First-principles data

Task: estimate the DD-PBE0 on HSE06 geometries result for the cobalt interstitial in monoclinic hafnium oxide (space group P2$_1$/c, #14) (charge 0, spin 1/2, about C1 symmetry, nucleus: O with 1 Co at 2.16 Å and 4 Hf at 2.18 to 2.29 Å, 2.16 Å from the atom with the most spin).
Answer: isotropic ¹⁷O HFCC -36.3 MHz, electron–nuclear dipolar coupling constant T for ¹⁷O (A∥ = A$_{iso}$ + 2T) -6.71 MHz, ¹⁷O NQCC -1.34 MHz and spin density integrated over the atom's Voronoi cell 0.029 electrons

Task: estimate the HSE06 hybrid DFT result for a vacancy on the silicon sublattice in alpha-quartz silica (space group P3$_2$21, #154) (charge -3, spin 1/2, about C1 symmetry, nucleus: O with 1 Si at 1.57 Å, 2.35 Å from the atom with the most spin) (remark: HSE06, which gave the structure, may spread the hole too far).
Answer: isotropic ¹⁷O HFCC -119 MHz, electron–nuclear dipolar coupling constant T for ¹⁷O (A∥ = A$_{iso}$ + 2T) -42.3 MHz, ¹⁷O NQCC -4.94 MHz, electric field gradient asymmetry parameter 0.66, spin density integrated over the atom's Voronoi cell 0.271 electrons and integrated s spin density inside the atomic PAW sphere 0.016 electrons